Calculated properties

compound & space group & method & free f ion's effective moment at 300 K [μB] \\
\hline
Sm$_{2}$MgRh$_{2}$ & Immm & the free ion's multiplets & 1.6 \\